Calculated properties

DFT (r2SCAN) predicts that CaMg2P2 (P-3m1) has a V/N of 21.5 Å³ per atom.
PET-MAD, in a cluster expansion on structures that the potential relaxed and DFT didn't predicts that monoclinic Al$_{2}$Mo$_{3}$Ge$_{4}$ (C2) (pair: Al Ge) has an antisite fraction at 1000 K from an MLIP-based cluster expansion of 66.7 % and an E$_{ord}$ (MLIP-CE) of 13 meV/atom.